Computed values

DFT-r2SCAN run on amorphous InGaZnO4 of low density (5.53 g/cm³), Ga atom (bonded to 4 O; 3.10 Å from the defect) at an O vacancy holding one H (charge -1; as H on metal; the missing O was bonded to 1 In, 1 Ga and 1 Zn; nearest metals Ga at 1.8 Å, Zn at 1.9 Å, In at 2.6 Å, Ga at 2.8 Å and Ga at 3.4 Å) (remark: such values missed their lab check; a learned potential made the glass; metals trap two of the electrons, and in HSE06 such forms are almost never as stable as charge +1) finished: ⁷¹Ga C_Q = 10.4 MHz, ηQ = 0.34